Calculated properties

Compound & Symmetry & Method & Enthalpy of formation [eV/atom] \\
\hline
Hg3RbK2Bi2 & #156 & DFT (r2SCAN) & -0.27 \\
BaIrPbO6 & P312 & TM & -1.29 \\
Pb4CdS5 & #71 & DFT (r2SCAN) & -0.67 \\
ScSn2TaO6 & #123 & DFT (r2SCAN) & -2.41 \\